DFT results

Q: What does r2SCAN give for InSbO4 (indium antimonate) (P2/c)?
A: The calculated E_g (direct) is 1.96 eV.

Task: estimate the r2SCAN result for wittichenite BiCu3S3.
Answer: ρ 6.12 g/cc, energy above the convex hull of competing phases 12 meV/atom and E_coh 3.55 eV per atom
As measured, it has a density of 6.19 g/cm³ (wittichenite, calculated from X-ray cell).

Task: estimate the HSE06 result for AuPO4 (gold(III) phosphate) (C2/c).
Answer: calculated E_g (direct) 3.61 eV, calculated band gap including spin-orbit coupling 3.69 eV, ρ 5.50 g/cc and energy above the convex hull of competing phases -104 meV/atom

Task: estimate the r2SCAN+rVV10 result for KAuO (I4/mmm).
Answer: average volume per atom 21.1 Å3/atom